the surface reaction SiH<sub>2</sub>Cl<sub>2</sub>_ads → SiHCl<sub>2</sub>_ads + H_ads on single-crystal Mo(321) was studied in optB88-vdW//rev-vdW-DF2 (remark: the same calculation in rev-vdW-DF2 missed its lab check; it probably has a faster way to split; the saddle is mainly another motion than the bond's breaking; further bonds break past the saddle), where its activation energy (E<sub>a</sub>) relative to the adsorbed reactant state equals 0.10 eV and its transition-state energy referenced to the vapour-phase reactant equals -0.77 eV.
CCHCC* → CHC* + C2* on Ru(10-15) was studied in r2SCAN+rVV10//rev-vdW-DF2 (remark: the same calculation in rev-vdW-DF2 missed its lab check), where its activation energy (E<sub>a</sub>) relative to the adsorbed reactant state equals 0.62 eV.